First-principles data

1. SrLaCu2As2 (P-3m1), (11-20) facet, 6.2 Å film: SG4 (remark: doubtful: it includes the strain energy of another functional's geometry) surface energy 1.17 J/m²
2. SrPdNiSb2 (P4/nmm), (1 0 0) facet, 9.0 Å film: LDA (remark: doubtful: it includes the strain energy of another functional's geometry) surface energy 0.97 J/m²
3. SrCa5Zn4 (P4/mmm), (1 1 0) facet, 5.2 Å film: r2SCAN surface energy 0.59 J/m²
4. Be2ZnSe3 (Cc), (0 1 0) facet, 11.3 Å film: LDA (remark: doubtful: it includes the strain energy of another functional's geometry) surface energy 0.74 J/m²
5. YPtPdIn (F-43m), (1 1 0) facet, 7.1 Å film: r²SCAN+SOC surface energy 1.11 J/m²
6. RuPS (P21/c), (100) surface, 10.7 Å film: r2SCAN surface energy 1.29 J/m²
7. beta2-Na2ThF6, (10-10) facet, 20.7 Å film: HSE06 surface energy 0.25 J/m²
8. Ru2Ni2Cu (I4/mmm), (110) surface, 5.5 Å film: PET-OMat-S (machine-learned potential) surface energy 2.45 J/m²